First-principles data

stepped Si(001)-(2×1) with rebonded SB steps, H-terminated except at the reaction site, reaction NH3(g) → NH2* + H* (dissociative adsorption) at the two atoms of the upper terrace's last dimer (bare Si and bare Si), 4.73 nm² cell
functional: transition-state theory on RPBE//r²SCAN+rVV10
remark: r2SCAN+rVV10 missed its lab check on barriers
log₁₀ of the first-order rate constant for reaction from the adsorbed state, in s⁻¹, at 800 °C: 10.3
log₁₀ of the first-order rate constant for reaction from the adsorbed state, in s⁻¹, at 1000 °C: 10.7

α-cristobalite SiO2(101) with 4.9 NH2 per nm², reaction N-H* + Hf(NEtMe)4 → N-Hf(NEtMe)3* + HNEtMe (first ligand exchange), 1.63 nm² cell
functional: transition-state theory on HSE06-D3(BJ)//r²SCAN+rVV10
remark: r2SCAN+rVV10 missed its lab check on barriers; the surface is metastable, as it has a lower form
log₁₀ of the first-order rate constant for reaction from the adsorbed state, in s⁻¹, at 100 °C: 5.2
log₁₀ of the first-order rate constant for reaction from the adsorbed state, in s⁻¹, at 200 °C: 6.7
log₁₀ of the first-order rate constant for reaction from the adsorbed state, in s⁻¹, at 300 °C: 7.7
log₁₀ of the first-order rate constant for reaction from the adsorbed state, in s⁻¹, at 400 °C: 8.4

otherwise clean Si₀.₅Ge₀.₅(001)-(2×1) coherently strained to Si (−2.0% strain), reaction BH* → B* + H* (decomposition of an adsorbed fragment; the group's H moves to a surface Si atom that is two bonds from its site) bridging the two atoms of one dimer (Si and Si), 2.36 nm² cell
functional: transition-state theory on rev-vdW-DF2//r²SCAN+rVV10
remark: r2SCAN+rVV10 missed its lab check on barriers; one random arrangement of the alloy
log10 of the rate constant in s⁻¹ at 400 °C: 1.8
log10 of the rate constant in s⁻¹ at 600 °C: 4.4
log10 of the rate constant in s⁻¹ at 800 °C: 6.0
log10 of the rate constant in s⁻¹ at 1000 °C: 7.1